Formula; Space group; System; Theory; Remark; Result
YAg8; I4/mmm; -; HISS; -; electronic DOS in a window of about ±0.2 eV centered on the Fermi energy 0.310 states/eV per atom
Ta2CSb2; R-3m; -; DFT (LDA); -; electronic DOS in a window of about ±0.2 eV centered on the Fermi energy 0.442 states/eV per atom
RuIr; Pmma; -; r²SCAN+rVV10; -; "electronic DOS in a window of about ±0.2 eV centered on the Fermi energy 0.886 states/eV per atom; average electron speed at the Fermi level 5.099 10⁵ m/s"
Mg5Y; -; (101) slab, ~13 Å thick ({301} of the parent tetragonal lattice); hybrid DFT (HSE06); -; electronic DOS in a window of about ±0.2 eV centered on the Fermi energy 0.574 states/eV per atom
Nb5W3; P4/mmm; (110) face, 6.8-Å-thick slab; rev-vdW-DF2; -; electronic DOS in a window of about ±0.2 eV centered on the Fermi energy 1.067 states/eV per atom
V2Pt3Pd; Cmmm; (010) face, 11.4-Å-thick slab; hybrid DFT (HSE06); -; "electronic DOS in a window of about ±0.2 eV centered on the Fermi energy 0.471 states/eV per atom; degree of spin polarisation around EF 42.42 %; maximum local spin moment 2.284 μB"
ScHf5C6; C2/m; (010) face, 14.7-Å-thick slab; DFT-PBEsol; -; electronic DOS in a window of about ±0.2 eV centered on the Fermi energy 0.321 states/eV per atom
Co2Pt3Cu; P4/mmm; (110) face, 7.6-Å-thick slab; EV93; -; "electronic DOS in a window of about ±0.2 eV centered on the Fermi energy 0.893 states/eV per atom; degree of spin polarisation around EF -52.64 %; maximum local spin moment 2.098 μB"
Mn2Fe3Al4; -; (10-10) slab, ca. 14 Å thick, in the ordered crystal's own setting, outermost Al sites occupied by Ga; DFT-PBEsol; -; "electronic DOS in a window of about ±0.2 eV centered on the Fermi energy 0.846 states/eV per atom; degree of spin polarisation around EF -19.10 %; maximum local spin moment 3.315 μB"
Pd4AgSn; -; (100) slab, ca. 8 Å thick, in the ordered crystal's own setting, outermost Pd sites occupied by Cu; hybrid DFT (HSE06); doubtful; electronic DOS in a window of about ±0.2 eV centered on the Fermi energy 0.297 states/eV per atom
BaPdCuGa2; P4/nmm; (110) face, 10.9-Å-thick slab; DFT (LDA); -; electronic DOS in a window of about ±0.2 eV centered on the Fermi energy 0.558 states/eV per atom
BaRh2Sb; R-3m; (10-10) surface, 3.9 Å film; hybrid DFT (HSE06); doubtful: the average over energy may be far from the value at the Fermi level itself, and can even change the other way; electronic DOS in a window of about ±0.2 eV centered on the Fermi energy 0.247 states/eV per atom
TaRh4Al5; P4/mmm; (110) face, 8.3-Å-thick slab; hybrid DFT (HSE06); -; electronic DOS in a window of about ±0.2 eV centered on the Fermi energy 0.390 states/eV per atom
Mg2ZrRh; P4mm; (110) face, 4.6-Å-thick slab; hybrid DFT (HSE06); -; electronic DOS in a window of about ±0.2 eV centered on the Fermi energy 0.531 states/eV per atom
FeNi5Ga2; I4/mmm; (100) face, 3.7-Å-thick slab; hybrid DFT (HSE06); doubtful; "electronic DOS in a window of about ±0.2 eV centered on the Fermi energy 0.224 states/eV per atom; degree of spin polarisation around EF 19.07 %"
ZrTiAg; I4mm; (110) face, 8.7-Å-thick slab; r²SCAN+SOC; -; electronic DOS in a window of about ±0.2 eV centered on the Fermi energy 1.309 states/eV per atom
Hf2CrN3; Immm; (001) face, 18.4-Å-thick slab; r²SCAN+rVV10; -; "electronic DOS in a window of about ±0.2 eV centered on the Fermi energy 0.234 states/eV per atom; degree of spin polarisation around EF 2.12 %; maximum local spin moment 2.683 μB"
Ti3B4; Immm; (010) surface, 4.8 Å film; MS-B86bl; -; electronic DOS in a window of about ±0.2 eV centered on the Fermi energy 0.643 states/eV per atom
VCoNi2Si5; Imm2; (010) face, 5.7-Å-thick slab; DFT (LDA); -; electronic DOS in a window of about ±0.2 eV centered on the Fermi energy 0.610 states/eV per atom
TaIr; I4_1/amd; -; DFT (LDA); -; "electronic DOS in a window of about ±0.2 eV centered on the Fermi energy 0.592 states/eV per atom; average electron speed at the Fermi level 4.843 10⁵ m/s"
HgSbAs; R3m; -; hybrid DFT (HSE06); -; "electronic DOS in a window of about ±0.2 eV centered on the Fermi energy 0.234 states/eV per atom; average electron speed at the Fermi level 8.823 10⁵ m/s"
Ag4In5; C2/m; -; DFT (r2SCAN); -; electronic DOS in a window of about ±0.2 eV centered on the Fermi energy 0.328 states/eV per atom
TaIr3; R-3m; (0001) surface, 4.5 Å film; MS1; -; electronic DOS in a window of about ±0.2 eV centered on the Fermi energy 1.210 states/eV per atom
CaLaCuGa; -; (110) film, about 10 Å thick; hybrid DFT (HSE06); -; electronic DOS in a window of about ±0.2 eV centered on the Fermi energy 0.348 states/eV per atom